Compound	Symmetry	Method	Volume per atom [A^3/atom]
CsRuO3	Pbcm, #57	DFT (r2SCAN)	20
Sr2Bi2O2Te3	C2/m	DFT-PBE	29
HgRe2O8	P-3, #147	r²SCAN+rVV10	17
Tl2CuPS4	C2, #5	DFT (r2SCAN)	25